Simulation summary

Task: estimate the r²SCAN result for TaSe4 [P4/mcc].
Answer: colour CIELAB (L*) 67, colour CIELAB (a*) 2, colour CIELAB (b*) -3 and colour CIELAB (C*) 3

Q: What does r2SCAN+rVV10 give for Ag5Te2Se2 [C2/m]?
A: The colour CIELAB (L*) is 65, the colour CIELAB (a*) is -3, the colour CIELAB (b*) is -4 and the colour CIELAB (C*) is 5.

Q: What does r²SCAN give for Mo1 Nb6 V1 [#139]?
A: The colour CIELAB (L*) is 80, the colour CIELAB (a*) is 1, the colour CIELAB (b*) is 0.00 and the colour CIELAB (C*) is 1.

Task: estimate the r²SCAN result for YPt4In4 [P63/mmc].
Answer: colour CIELAB (L*) 77, colour CIELAB (a*) 2, colour CIELAB (b*) 9 and colour CIELAB (C*) 10